DFT results

Formula; Case; Theory; Remark; Result
bare W(110); "reaction Hf(MeCp)2Me(OMe) → Hf(MeCp)2(OMe)* + Me* (Hf(MeCp)2Me(OMe) = methoxo(methyl)bis(methylcyclopentadienyl)hafnium) at a full inhibitor layer of butanal (bound by butanal → C4H7O* + ½ H2; 4.0 per nm²), less one molecule per cell,, 1.48 nm² cell, gas at 10 Pa"; transition-state theory on r²SCAN+rVV10; "not checked against measurements; from a constrained structure, not a true saddle; the inhibitors move aside, over an unknown barrier; the product can fall back, so it assumes a further step that takes 1 s; with estimated vibrations"; "log10 of the site-normalized net reaction rate in s⁻¹ at 150 °C, with competing channels neglected -32.6; log10 of the site-normalized net reaction rate in s⁻¹ at 250 °C, with competing channels neglected -29.7; log10 of the site-normalized net reaction rate in s⁻¹ at 350 °C, with competing channels neglected -27.7"
amorphous WO3 with an OH density of 4.1 nm⁻², as a model of native W oxide; "reaction C4H9S* + H2 → BuSH + H* at a full inhibitor layer of butanethiol (bound by BuSH + OH* → C4H9S* + H2O; 4.1 per nm²), 1.46 nm² slab cell, gas phase at 10 Pa"; transition-state theory on r²SCAN+rVV10; "this method missed its lab check on layers' densities and losses; one patch of a glass that a learned potential made; the loss may only thin the layer"; "log10 of the site-normalized net reaction rate in s⁻¹ at 150 °C, with competing channels neglected -14.7; log10 of the site-normalized net reaction rate in s⁻¹ at 250 °C, with competing channels neglected -11.4; log10 of the site-normalized net reaction rate in s⁻¹ at 350 °C, with competing channels neglected -9.2; log10 of the site-normalized net reaction rate in s⁻¹ at 450 °C, with competing channels neglected -7.6"
clean Ru(0001) surface; "reaction Hf(NMe2)4 → C8H23HfN4* + H* (by C-H scission; Hf(NMe2)4 = tetrakis(dimethylamido)hafnium) at a full inhibitor layer of 1,3-dimethylimidazol-2-ylidene (bound by IMe → C5H7N2* + ½ H2; 3.8 per nm²), 1.57 nm² slab cell, gas phase at 10 Pa"; transition-state theory on r²SCAN+rVV10; "not checked against measurements; a higher saddle may lie on the way; a product has no bond to the surface, and might desorb; with estimated vibrations"; "log10 of the site-normalized net reaction rate in s⁻¹ at 150 °C, with competing channels neglected -32.1; log10 of the site-normalized net reaction rate in s⁻¹ at 250 °C, with competing channels neglected -27.3; log10 of the site-normalized net reaction rate in s⁻¹ at 350 °C, with competing channels neglected -23.9"
a-MoO3 with 4.1 OH/nm² (Mo native oxide model); reaction OH* + BuPO3H2 → O2P(OH)Bu* + H2O (BuPO3H2 = butylphosphonic acid), 1.46 nm² slab cell, gas phase at 10 Pa; transition-state theory on optB88-vdW//r²SCAN+rVV10; "r2SCAN+rVV10 missed its lab check on sticking probabilities; a higher saddle may lie on the way; no saddle was found; one patch of a glass that a learned potential made; the path is probably at a poor site"; "log10 of the site-normalized net reaction rate in s⁻¹ at 150 °C, with competing channels neglected -0.7; log10 of the site-normalized net reaction rate in s⁻¹ at 250 °C, with competing channels neglected 2.5; log10 of the site-normalized net reaction rate in s⁻¹ at 350 °C, with competing channels neglected 3.4; log10 of the site-normalized net reaction rate in s⁻¹ at 450 °C, with competing channels neglected 3.0"